| Compound | Space group | System | Functional | Remark | Result |
|---|---|---|---|---|---|
| GaAs, doped with 10^19.2 cm⁻³ Be, grown at 500 °C with anion share 0.8 and 10^−1 bar of hydrogen, annealed at 400 °C | - | - | Our DFT code (r2SCAN) | - | log10 of the holes per cm³ 19.20; log10 of the compensating charge per cm³ 13.08; supersaturation -0.239 eV |
| La₂Rh₂Ga | No. 127 | - | r2SCAN meta-GGA | - | net magnetic moment 0.00 μB per atom |
| LaSBr | P21/c | - | r2SCAN+D4 | - | net magnetic moment 0.00 μB per atom |
| LuCu₂InO₄ | No. 164 | - | r2SCAN meta-GGA | - | bulk modulus 137 GPa; shear modulus 39 GPa; Young's modulus 107 GPa |
| LiCrS2 | P-3m1 | face: (0 0 1) | PET-OMat, on slabs that it relaxed and DFT didn't | - | mean surface energy of the equilibrium shape, from slabs that a learned potential alone relaxed 0.59 J/m²; share of the equilibrium shape on its main form of face, from slabs that a learned potential alone relaxed 56 %; flatness of the equilibrium shape, from slabs that a learned potential alone relaxed 1.33; elongation of the equilibrium shape, from slabs that a learned potential alone relaxed 1; sphericity of the equilibrium shape, from slabs that a learned potential alone relaxed 0.89; share of the equilibrium shape on {001}, from slabs that a learned potential alone relaxed 8 % |
| SiSeS(011) | No. 24 | - | r2SCAN+rVV10 | - | ionization potential 6.29 eV |
| ZnBeS₂ | No. 156 | - | r2SCAN+rVV10 | - | density 3.42 g/cm³; energy above competing phases 55 meV/atom; cohesive energy 3.98 eV/atom |
| zinc-doped CuGaS₂ containing 46 mol% CuGaSe₂, with a dopant concentration of 10^20.5 cm⁻³, grown at 950 °C with anion and copper shares of 1 and 1 respectively | - | - | VASP (PBEsol) | a lower limit | log10 of the solubility per cm³ 21.50 |
| CuAlO₂ containing 10^16.6 Mg atoms/cm³, grown at 880 °C, anion richness 1 (0 = anion-poor, 1 = anion-rich) and copper share 1 | - | - | HSE06 defect energies with PBEsol corrections | an upper limit | log10 of the compensating charge per cm³ 12 |
| Nb5Ge3B | P63/mcm | - | r2SCAN meta-GGA | - | formation energy -0.63 eV per atom |
| VNiPt7Cu | Pm | - | r2SCAN meta-GGA | - | density 17.70 g/cm³; energy above competing phases 82 meV/atom; cohesive energy 5.54 eV/atom; states at Fermi level 0.77 per eV per atom |
| SnSe with 30% SnS, doped with 10^18.57 cm⁻³ Na, grown at 300 °C with anion share 1 | - | - | HSE (33% exact exchange) defect energies in mass action | - | log10 of the holes per cm³ 18.58; log10 of the compensating charge per cm³ 12.41; log10 of the solubility per cm³ 18.84; supersaturation -0.0610 eV |
| lithium hexafluorostannate | No. 136 | - | r2SCAN meta-GGA | - | net magnetic moment 0.00 μB per atom |
| V₂MoB₆ | No. 191 | - | r2SCAN meta-GGA | - | density 5.98 g/cm³; energy above competing phases 64 meV/atom; cohesive energy 6.39 eV/atom; states at Fermi level 0.36 per eV per atom |
| BiCuW2O8 | C2/c | Nb on W's site | the study of a defect (r2SCAN, against HSE06's band edges, with one trapped carrier's self-interaction removed) | - | peak energy of the acceptor's emission 1.53 eV; defect's classical barrier to capture 0.85 eV |
| NaLi₃SiO₄ | No. 1 | - | r2SCAN meta-GGA | - | formation energy -2.47 eV per atom |